Simulation summary

Be4Zn6SeS3Te6 in Pm, No. 6 by revPBE (remark: doubtful: it includes the strain energy of another functional's geometry) => alloy formation enthalpy from the Cm parent compounds Be2Zn3Se2Te3 and Be2Zn3S2Te3 -3.835 meV per atom
Ru-Rh-Co-Al compound RuRhCoAl3 in Amm2, No. 38, (010)-oriented surface, thickness t = 6.2 Å by LDA => density of states within about 0.2 eV of the Fermi energy 0.812 states/eV per atom
HfTi2NbO8 in C222 by SevenNet-0 (machine-learned potential) => Voigt–Reuss–Hill shear modulus 30.17 GPa, VRH Young's modulus 85.24 GPa, highest phonon frequency at q = 0 for the cell used in the calculation 734.0 cm⁻¹, alloy formation enthalpy from the C222 parent compounds HfTi3O8 and HfNb3O8 -4.020 meV per atom
Ni-Cu compound Ni2Cu5 in R-3m, No. 166 by PET-OMat-S (machine-learned potential) => second-order elastic constant C44 51.35 GPa